Calculated properties

A neutral Si vacancy in Ge2Si (P31m) (36-atom cell) was studied in r2SCAN meta-GGA, where its average outward relaxation of the first-neighbor shell around the defect equals -0.175 angstrom and its maximum host-atom displacement equals 0.214 angstrom. Within DFT (PBEsol), Vac<sub>Si</sub> (q = 0) (next to 1 Co, 3 Ni and 6 Si) in V<sub>2</sub>CoNi<sub>2</sub>Si<sub>4</sub> (vanadium cobalt nickel silicide) (#156) (36 atoms per supercell) is found to have an average outward relaxation of the first-neighbor shell around the defect of -0.003 angstrom and a maximum host-atom displacement of 0.168 angstrom. A neutral Ag vacancy in AgGa3Al (P63mc) (40-atom cell) was studied in r2SCAN meta-GGA, where its average outward relaxation of the first-neighbor shell around the defect equals -0.078 angstrom and its maximum host-atom displacement equals 0.163 angstrom. V<sub>Mg</sub> (q = 0) in MgRh<sub>2</sub>NiN (magnesium rhodium nickel nitride) (#123) (30 atoms per supercell) was studied in r2SCAN meta-GGA, where its average outward relaxation of the first-neighbor shell around the defect equals -0.054 angstrom and its maximum host-atom displacement equals 0.087 angstrom. V<sub>Ti</sub> (q = 0) (site 2 of 2) in ordered TiTa<sub>0.25</sub>Nb<sub>0.75</sub>C<sub>2</sub> (#12) (48 atoms per supercell) was studied in r2SCAN meta-GGA, where its average outward relaxation of the first-neighbor shell around the defect equals 0.073 angstrom and its maximum host-atom displacement equals 0.101 angstrom. V<sub>F</sub> (q = 0) in KCuF<sub>3</sub> (potassium copper fluoride) (#221) (40 atoms per supercell) was studied in r2SCAN meta-GGA, where its average outward relaxation of the first-neighbor shell around the defect equals -0.078 angstrom and its maximum host-atom displacement equals 0.169 angstrom. Within r2SCAN meta-GGA, V<sub>S</sub> (q = 0) (site 2 of 4) in K<sub>2</sub>B<sub>2</sub>S<sub>7</sub> (#2) (44 atoms per supercell) is found to have an average outward relaxation of the first-neighbor shell around the defect of -0.493 angstrom and a maximum host-atom displacement of 1.065 angstrom. V<sub>Sn</sub> (q = 0) in SnPtGe (tin platinum germanide) (#216) (24 atoms per supercell) was studied in r2SCAN meta-GGA, where its average outward relaxation of the first-neighbor shell around the defect equals 0.016 angstrom and its maximum host-atom displacement equals 0.166 angstrom. Se<sub>Ge</sub> (q = 0) (site 6 of 6) in Ge<sub>6</sub>SSe<sub>4</sub>Te (#156) (48 atoms per supercell) was studied in r2SCAN meta-GGA, where its average outward relaxation of the first-neighbor shell around the defect equals 0.375 angstrom and its maximum host-atom displacement equals 0.400 angstrom. Within r2SCAN meta-GGA, V<sub>Cs</sub> (q = 0) in Cs-K-Zn-Sn compound CsKZnSn (#38) (32 atoms per supercell) is found to have an average outward relaxation of the first-neighbor shell around the defect of -0.118 angstrom and a maximum host-atom displacement of 0.499 angstrom. A neutral Ga vacancy (site 4 of 6) in Ga4AsSb3 (Cm) (32-atom cell) was studied in r2SCAN meta-GGA, where its average outward relaxation of the first-neighbor shell around the defect equals -0.245 angstrom and its maximum host-atom displacement equals 0.340 angstrom. Within DFT (PBEsol), V<sub>Y</sub> (q = 0) in YCoSi (yttrium cobalt silicide) (#129) (24 atoms per supercell) is found to have an average outward relaxation of the first-neighbor shell around the defect of -0.029 angstrom and a maximum host-atom displacement of 0.110 angstrom. Within DFT (PBEsol), a neutral Rb vacancy in RbAlS2 (C2) (32-atom cell) is found to have an average outward relaxation of the first-neighbor shell around the defect of 0.025 angstrom and a maximum host-atom displacement of 0.434 angstrom. Zn<sub>Ge</sub> (q = 0) in BaAuZn<sub>2</sub>Ge (barium gold zinc germanide) (#107) (25 atoms per supercell) was studied in r2SCAN meta-GGA, where its average outward relaxation of the first-neighbor shell around the defect equals 0.184 angstrom and its maximum host-atom displacement equals 0.194 angstrom. Within r2SCAN meta-GGA, V<sub>Y</sub> (q = 0) (next to 1 Ir and 5 Te) in Y<sub>4</sub>IrTe<sub>3</sub> (yttrium iridium telluride) (#65) (32 atoms per supercell) is found to have an average outward relaxation of the first-neighbor shell around the defect of -0.035 angstrom and a maximum host-atom displacement of 0.239 angstrom. V<sub>Cu</sub> (q = 0) (6-fold site) in Y-Ni-Cu compound Y<sub>2</sub>Ni<sub>2</sub>Cu<sub>3</sub> (#12) (28 atoms per supercell) was studied in DFT (PBEsol), where its average outward relaxation of the first-neighbor shell around the defect equals -0.009 angstrom and its maximum host-atom displacement equals 0.128 angstrom.